crystal	space group	case	functional	result
SrAl₂As₂(112̄0)	P6₃/mmc, #194	d_slab = 8.0 Å	HSE06	calculated Eg^dir 1.162 eV
Ni9Ga3B2C	P-3m1	-	r2SCAN+rVV10	calculated bandgap energy 0.00 eV
ZrNiIr	Imma	-	HSE06	calculated bandgap energy 0.00 eV
scandium monogermanide	Pnma, #62	-	OFR2	average DOS within approximately ±0.4 eV of the Fermi level 0.485 states/eV per atom
BaSn₂O₃(001)	Imma, #74	d_slab = 15.4 Å	LAK	calculated Eg^dir 1.440 eV
Rh₄Zn₃Sb	I4/mmm, #139	-	PBEsol	E_f -0.46 eV/atom
Mg₅Zn₄Al₄	I4/m, #87	-	PET-OMAD-S (machine-learned potential)	modulus of rigidity (Hill average) 23.74 GPa; Hill-averaged Young's modulus 62.27 GPa; stiffness matrix element C11 85.61 GPa; stiffness matrix element C12 30.75 GPa; stiffness matrix element C13 45.42 GPa; stiffness matrix element C33 83.15 GPa
calcium disulfide	Immm, #71	-	PBEsol	K0 49 GPa
TiWO₃(100)	C2/m, #12	d_slab = 15.6 Å	PBEsol	γ_surf 1.33 J m⁻²
Sc₃PtGa₂Al₃	P6̄2m, #189	neutral aluminum self-interstitial, calculated in a cell of 27 atoms	r2SCAN+SOC	average DOS within approximately ±0.4 eV of the Fermi level 0.361 states/eV per atom
HfCuZn(112̄0)	P6̄m2, #187	d_slab = 6.4 Å	TASK	average DOS within approximately ±0.2 eV of the Fermi level 0.703 states/eV per atom
Ti₂CF₂ MXene	-	-	rMS-RPBEl	average DOS within approximately ±0.4 eV of the Fermi level 0.334 states/eV per atom